Calculated properties

When a (001) slab of CaCrO8P2 (C2/m, no. 12) (terminated by half a layer of Ca over O, from the bulk band edges) is calculated with HSE06 hybrid DFT, the ionization potential is 6.16 eV.